* triclinic C9H7BN10 in P-1: r²SCAN+rVV10 shifted to the HSE06 gap photon energy at which the direct absorption coefficient reaches 1 μm⁻¹ 3.60 eV, calculated absorption edge offset above Eg 0.09 eV, photon energy at which the direct absorption coefficient reaches 10 μm⁻¹ 3.80 eV, direct optical absorption coefficient α at λ = 589 nm 0.00 per μm, theoretical maximum power conversion efficiency of a 0.5 μm thick solar cell from direct absorption 0.9 %